{"compound": "Au3Pd2", "space_group": "Immm", "method": "LDA (VWN)", "electronic density of states near the Fermi level (within about 0.2 eV) [states/eV per atom]": 0.423}